Simulation summary

r²SCAN run on monoclinic Zr2Ta3Ge4 [No. 14], (100) slab, 13.0 Å thick layer finished: electronic density of states near the Fermi level (within about 0.2 eV) = 0.410 states/eV per atom
HSE12s run on tetragonal Ti5In2Sb [No. 139] finished: electronic density of states near the Fermi level (within about 0.2 eV) = 0.579 states/eV per atom